With ωB97X-D3(BJ), we obtain for the reactant complex of the gas-phase protolysis InF3 + HCOOH → In(HCOO)F2 + HF (singlet) an In–F separation for the bond that undergoes scission in the reaction of 2.02 Å, a Mayer bond index of the In-F bond that the reaction cleaves of 0.60, a H–O separation for the bond that undergoes scission in the reaction of 1.03 Å, a Mayer bond index of the H-O bond that the reaction cleaves of 0.81, an In–O separation for the bond created by the reaction of 2.17 Å and a MBO(In–O) for the bond formed during the reaction of 0.41. Calculations on gaseous InF3(C2H4) with PBE0-D3(BJ) yield an In-F bond distance, center to ligand of 1.941 Å, an In-C bond distance, center to ligand of 2.644 Å, a q(In) of the central atom, IAO of 1.63 e and an atoms-in-molecules (AIM) charge of the central In atom of 2.01 e. Calculations on the gas-phase abstraction pathway from InF₃ + SiCl₃ to InF₂ + SiCl₃F with ωB97X-D3(BJ) yield a distance between the In and F atoms of the reacting bond in the first reactant of 1.92 Å, a Mayer bond order (MBO) of the reactive In–F bond in the first reactant of 0.91 and an atomic charge of In in the first reactant from Hirshfeld population analysis of 0.99 e. With ωB97X-D3(BJ), we obtain for the first-order saddle point for formation of InF₂ and HF from InF₃ and atomic H via gas-phase abstraction (doublet path) a r(In–F) for the bond being broken of 2.02 Å, a bond order (Mayer) of the In–F bond undergoing cleavage of 0.65, a length of the forming H–F bond of 1.65 Å and a Mayer bond order of the incipient H···F bond of 0.20.